Simulation summary

Task: estimate the DFT-r2SCAN result for Ba5Pt2Au5 (C2/m, monoclinic).
Answer: mean Ba Bader volume 27.5 Å^3, mean Pt Bader volume 28.5 Å^3 and mean Au Bader volume 33.5 Å^3

Task: estimate the DFT-r2SCAN result for SrPt2In7 (I4/mmm, tetragonal).
Answer: occupation n_5d per Pt atom 9.1, EF-referenced center of mass of the occupied Pt 5d partial DOS -3.33 eV, occupation n_5s per In atom 1.2, EF-referenced center of mass of the occupied In 5s partial DOS -5.20 eV, occupation n_5p per In atom 1.9 and EF-referenced center of mass of the occupied In 5p partial DOS -2.95 eV

Task: estimate the DFT-r2SCAN result for CuTaO3 (R-3, rhombohedral).
Answer: formation energy relative to the convex hull 146 meV per atom, atomization energy per atom 6.25 eV per atom, D_calc 8.40 g cm⁻³ and formation energy per atom including spin-orbit coupling -2.168 eV per atom

Q: What does DFT-r2SCAN give for Y2PdPt4Si3 (P-4m2)?
A: The occupation n_4d per Y atom is 2.0, the EF-referenced center of mass of the occupied Y 4d partial DOS is -3.03 eV, the occupation n_4d per Pd atom is 9.3, the EF-referenced center of mass of the occupied Pd 4d partial DOS is -3.15 eV, the occupation n_5d per Pt atom is 9.0 and the EF-referenced center of mass of the occupied Pt 5d partial DOS is -4.28 eV.

Task: estimate the DFT-r2SCAN result for Ca2MgPd2 (C2/c, monoclinic).
Answer: avg. Bader charge (Ca) 1.33 e, avg. Bader charge (Mg) 1.15 e and avg. Bader charge (Pd) -1.91 e

Task: estimate the DFT-r2SCAN result for BaAg3Al5 (Cmcm, orthorhombic).
Answer: electric field gradient (EFG) Vzz at barium nuclei -0.48 ×10²¹ V/m², quadrupole asymmetry parameter for barium 0.78, magnitude of CQ(Ba) 2.74 MHz and highest-frequency Ba NQR line 1.50 MHz

Q: What does DFT-r2SCAN give for WNi (P21/m)?
A: The unscreened free-electron (Drude) plasma energy is 5.43 eV, the minimum unscreened ħω_p over polarizations is 3.79 eV, the solar absorptance of an opaque sample is 37 %, the luminous transmittance of a 10 nm thick film is 16 %, the spectral width of the indefinite-permittivity range is 0.00 eV and the ⟨ε2^inter⟩ (800–2500 nm) is 48.

Q: What does DFT-r2SCAN give for Zr2PdPt (Pmn21, orthorhombic)?
A: The reflectivity (450 nm) is 43 %, the reflectivity (550 nm) is 50 %, the reflectivity (633 nm) is 54 % and the reflectivity (650 nm) is 54 %.

Q: What does r2SCAN+rVV10 shifted to the HSE06 gap give for C16H11ClN2OS2 (P-1, triclinic)?
A: The optical absorption edge at 1 μm⁻¹ (direct transitions only) is 3.18 eV, the calculated absorption edge offset above Eg is 0.04 eV, the optical absorption edge at 10 μm⁻¹ (direct transitions only) is 3.33 eV, the α at 589 nm (direct transitions only) is 0.00 per μm and the ideal solar cell efficiency η (thickness L = 0.5 μm, direct absorption) is 2.8 %.

Q: What does DFT-r2SCAN give for SrGaSiH (P3m1, trigonal)?
A: The magnitude of CQ(H) is 0.023 MHz and the highest-frequency H NQR line is 0.017 MHz.

Task: estimate the DFT-r2SCAN result for magnesium hexafluorogermanate (MgGeF6) (R-3, rhombohedral).
Answer: avg. Bader charge (Mg) 1.81 e, avg. Bader charge (Ge) 2.85 e and avg. Bader charge (F) -0.78 e

Q: What does r2SCAN+U give for Pb2VO(AsO4)2 (P21/c, monoclinic)?
A: The 300 K effective density of valence-band states NV is 9.2e+19 per cm³, the energy offset ΔE to the next same-spin valence band is 0.00 eV and the absolute VBM↑–VBM↓ separation is 0.78 eV.

Task: estimate the DFT-r2SCAN result for HfMnNi6 (P63/mmc).
Answer: mean Hf Bader volume 11.9 Å^3, mean Mn Bader volume 10.4 Å^3 and mean Ni Bader volume 12.2 Å^3

Q: What does r2SCAN+rVV10 give for C7H9ClN4O2 (P-1)?
A: The occupation n_2p per N atom is 3.0, the normalized first moment of the occupied N 2p projected density of states about the VBM is -4.85 eV, the occupation n_3p per Cl atom is 5.0 and the normalized first moment of the occupied Cl 3p projected density of states about the VBM is -3.39 eV.

Task: estimate the r2SCAN+U result for cubic perovskite LaNiO3.
Answer: electric field gradient (EFG) Vzz at lanthanum nuclei 0.00 ×10²¹ V/m², electric field gradient (EFG) Vzz at nickel nuclei 0.00 ×10²¹ V/m², electric field gradient (EFG) Vzz at oxygen nuclei 11.5 ×10²¹ V/m², quadrupole asymmetry parameter for oxygen 0.00, magnitude of CQ(O) 7.11 MHz and highest-frequency O NQR line 2.13 MHz

Task: estimate the DFT-HSE06 result for Sr2CaS3 (Immm).
Answer: calculated Eg 3.41 eV